Calculated properties

SiF3N(CH3)2 on Ni-terminated delta-Ni2Si(100) (axes b < a < c) by rev-vdW-DF2 (remark: this method missed its lab check on binding energies) -> harmonic free energy of adsorption at 10 Pa (200 °C) 0.31 eV, harmonic free energy of adsorption at 10 Pa (300 °C) 0.59 eV, harmonic free energy of adsorption at 10 Pa (400 °C) 0.87 eV